First-principles data

Compound; System; Functional; Sb 5p weight in the excess-electron MO of the relaxed anion [%]; Cl 3p weight in the excess-electron MO of the relaxed anion [%]; O 2p weight in the excess-electron MO of the relaxed anion [%]; rms radius of the added electron's orbital at the anion equilibrium geometry [Å]
gaseous SbCl2(OiPr); name: dichloro(isopropoxo)antimony; ωB97M-V//ωB97X-D3(BJ); 78; 14; 4; 1.9